Calculated properties

Ca1 O8 S1 Zr2 [#65] was studied in r²SCAN, where its electron effective mass equals 0.90 m0.

Within r²SCAN, ordered Rb0.5Li0.5GaS2 [#82] is found to have an electron effective mass of 0.37 m0.

Within PBEsol+U, ordered Mg0.5Cd0.25Zn0.25O [#156] is found to have an electron effective mass of 0.25 m0.

Within WC, LiTiPdGa [F-43m] is found to have an electron effective mass of 2.25 m0.

Al1 O8 Sc1 Ta2 [#44] was studied in r²SCAN, where its electron effective mass equals 0.96 m0.

Within r²SCAN, Al1 O3 Sc1 [#167] is found to have an electron effective mass of 2.24 m0.

Within MGGAC, ScTlGeCl6 [P312] (remark: doubtful) is found to have an electron effective mass of 4.28 m0.

Within r²SCAN, Hg1 Se1 Te2 Zn2 [#8] is found to have an electron effective mass of 0.07 m0.